DFT results

| formula | space group | case | theory | remark | calculated band gap [eV] |
|---|---|---|---|---|---|
| CdHg5S2Se4 | P1 | - | BLYP | - | 0.0 |
| SrScHfPt2 | I-4m2 | - | DFT-HSE06 | - | 0.0 |
| LaMn2SiN | Cmcm | (100) surface, 3.8 Å film | r²SCAN+SOC | not the ground state | 0.0 |
| Zr2TiN | Immm | (100) surface, 8.2 Å film | DFT-HSE06 | - | 0.0 |